Computed values

Calculations on oxygen vacancy with incorporated fluorine near the interface between amorphous La2O3 and the amorphous SiO2 beneath it (within non-crystalline La2O3, 1.8 Å from interface no. 1) with hybrid DFT (HSE06) (remark: one site in one model; the glass itself may hold the carrier; a lower electronic state wasn't relaxed; includes a wider rearrangement of the stack; this method missed its lab check) yield a transition level above valence band of amorphous La2O3 (+1/-1) of 4.33 eV.
Calculations on the reaction of gaseous BHCl2 with BH3 to give two molecules of BH2Cl with ωB97M-V//ωB97X-D3(BJ) (remark: not checked against measurements) yield a reaction enthalpy at 298 K of -9.3 kJ/mol, a Gibbs energy of reaction at 100 °C and 1 bar of -13.8 kJ/mol, a Gibbs energy of reaction at 200 °C and 1 bar of -15.0 kJ/mol, a Gibbs energy of reaction at 300 °C and 1 bar of -16.0 kJ/mol and a Gibbs energy of reaction at 400 °C and 1 bar of -17.1 kJ/mol.
With B3LYP-D4/C-PCM, we obtain for the first transition state in the aqueous cleavage of the Si-C bond of Si(OH)3-C6H5 (a cluster model of a low-k film, as made or after a plasma) by OH⁻ (3 further explicit waters, etchant at 1 mol/L, associative path; at this point: Si-O forms) a Si-C distance (bond to the leaving group) of 1.864 Å, a magnitude of the imaginary frequency of 189 cm-1, a Si-O distance (forming bond) of 2.353 Å and an angle between the forming bond and the bond to the leaving group of 82 degrees.
Calculations on the vacancy-calcium pair (Vac_Al–Ca_Al) in sapphire (alumina) (charge -3, spin 1/2, about C1 symmetry, nucleus: Al with 6 O at 1.83 to 1.98 Å, 1.83 Å from the atom with the most spin) with hybrid DFT (HSE06) (remark: the isotropic part lacks core polarization) yield an isotropic ²⁷Al hyperfine coupling a of -26.8 MHz and an axial ²⁷Al hyperfine coupling b (A∥ = a + 2b) of 0.86 MHz.
With LC-ωPBE-D3(BJ)/SMD//B3LYP-D4 with no outer waters, we obtain for the reaction of [Co(H2O)6]²⁺ with C7H5O2⁻ in water to give [Co(C7H5O2)(H2O)5]⁺ and H2O (ligand, in any protonation state: benzoate) (remark: the same calculation in ωB97M-V/SMD missed its lab check; the method's mean absolute error on like measurements is 10.4 log units) a log10 of the binding constant at 25 °C of 6.2.
With rev-vdW-DF2, we obtain for a single Fe adatom on monolayer 1T-HfS2 (remark: the same calculation in r2SCAN+rVV10 missed its lab check on metal adatoms) an adsorption energy from the free atom (negative if bound) of -3.883 eV.
Calculations on the etch step (*N)SiF3 + CH3F(g) → *N(CH3) + SiF4(g) (CH3F breaking the last Si-N back bond; once the site has reacted with 2 HF) on β-Si3N4(0001) slab covered with 6.0 F/nm² and 6.0 NH/nm² (1.50 nm² surface cell) with HSE06-D3(BJ)//r²SCAN+rVV10 (remark: one edge is a state of the slab's back) yield a calculated gap of the thin slab with its surface states (before the step) of 4.98 eV, a highest occupied level of the slab (before the step, relative to vacuum) of -7.05 eV, a lowest unoccupied level of the slab (before the step, relative to vacuum) of -2.06 eV, a calculated gap of the thin slab with its surface states (at the transition state) of 1.91 eV, a calculated gap of the thin slab with its surface states (after the step, with any gaseous product gone) of 4.99 eV and a highest occupied level of the slab (after the step, with any gaseous product gone, relative to vacuum) of -6.63 eV.
Calculations on AlN in the flat-layer P6_3/mmc-type hexagonal structure (planarity imposed), with Ga on 4.17% and Gd on 4.17% of cation sites (stress-free, Al44Ga2Gd2N48 SQS supercell, one configuration) with DFT-PBEsol (remark: not checked against measurements) yield a lattice constant a of 3.335 Å and a lattice constant c of 4.220 Å.
With hybrid DFT (HSE06), we obtain for Al on Si's site near the interface of SiO2 on the polar faces of Al0.25Ga0.75N (2.4 Å into the amorphous SiO2 from interface 1, the metal face, (0001), of Al0.25Ga0.75N against SiO2, at a site bonded to 4 O, Fermi level at the VBM of Al0.25Ga0.75N, against fcc Al and Si) (remark: one site in one model; a hybrid's energy for a metal is a doubtful reference; not checked against measurements) a formation energy (charge +1) of 2.31 eV, a formation energy (charge 0) of 2.40 eV and a formation energy (charge -1) of 2.67 eV.
Calculations on an isolated Cu adatom at the A-type step (square microfacet) of Ag(111) with RPBE (remark: the same calculation in r2SCAN+rVV10 missed its lab check on metal adatoms) yield an adsorption energy at the step's foot, from the free atom (negative if bound) of -2.401 eV.
Calculations on the sulfur-bismuth pair (S_Ge–Bi_Ge) in diamond-cubic germanium [Fd-3m] (at the measured lattice, charge -1, Cs symmetry, atom: the defect's S, with 2 Ge as neighbours) with DFT (r2SCAN) yield an on-site force constant (stiffest axis, with all other atoms held) of 13.5 eV/Å², an on-site force constant (middle axis, with all other atoms held) of 5.44 eV/Å² and an on-site force constant (softest axis, with all other atoms held) of 3.14 eV/Å².
Calculations on the wet-etch step in which HF in water breaks the Si–Si bond of the SiH3-SiH3 model of silicon (6 additional explicit water molecules, 1 M etchant, associative mechanism) with ωB97M-V/SMD//B3LYP-D4 (remark: this method missed its lab check; the change with temperature is unreliable) yield a Gibbs energy barrier at 80 °C (largest rise from the reactants or any minimum reached first) of 101.7 kJ/mol and a log10 of the Eyring rate per bond in s⁻¹ (80 °C, 1 mol/L of etchant) of -2.2.
With r²SCAN molecular dynamics, we obtain for the recoil ejection of HfS from the surface of monoclinic HfO2(-111), initially bare, with O replaced by S at 5.3 per nm² (Hf at z_top − 1.44 Å (z_top = highest atom), HfS kicked as one unit along the outward normal with its shared ligands, bonded to the surface via 3 Hf-O, 2 Hf-S and 1 S-Hf, A = 1.31 nm², T = 0 K, 19.02 eV recoil, single trajectory, fragment = kicked atoms + ligands that went with them − any that came off) (remark: may be off, as the trajectory didn't conserve energy well) a rise of the departing fragment (at 13.92 fs) of 0.57 Å, a rise of the departing fragment (at 25.35 fs) of 1.01 Å, a rise of the departing fragment (at 39.99 fs) of 1.53 Å, a rise of the departing fragment (at 56.08 fs) of 2.05 Å, a rise of the departing fragment (at 72.29 fs) of 2.54 Å and a rise of the departing fragment (at 90.06 fs) of 3.03 Å.
Calculations on a Zn atom (bonded to 4 O; 3.46 Å from the defect) at an O vacancy (charge 0; the missing O was bonded to 1 In and 2 Zn; nearest metals Zn at 1.7 Å, In at 1.8 Å, Zn at 2.3 Å, Zn at 3.4 Å and Zn at 3.5 Å) in amorphous oxide of In and Zn in the atomic ratio 1:1 with HSE06 on r²SCAN geometries (remark: such values missed their lab check; a learned potential made the glass; the structure isn't a minimum in HSE06) yield a quadrupole coupling C_Q of ⁶⁷Zn of 33.8 MHz.
Calculations on the reaction ZrCpCl* → ZrCl* + (Cp)* on Al-terminated D023-ZrAl3(110) with optB88-vdW//rev-vdW-DF2 (remark: this method puts whole depositions too far uphill) yield a reaction energy (each species adsorbed separately) of 1.08 eV.
With r²SCAN on r²SCAN+rVV10 geometries, we obtain for a C atom (bonded to 3 H and Al; one of 2 alike) of intact adsorbed AlMe3 on clean GaN(10-10) surface (adsorbed at a surface density of 1.01 × 10¹⁴ per cm²) (remark: partly dissociated, with a bond stretched by over 18%; at best metastable, as a reacted form is lower) a Bader charge of C (ground state) of -0.75 e, a Bader charge of C (with the core hole, counting its charge) of -1.40 e and an adsorbate's gain of Bader electrons with the core hole (which overstates the charge transfer) of 0.14.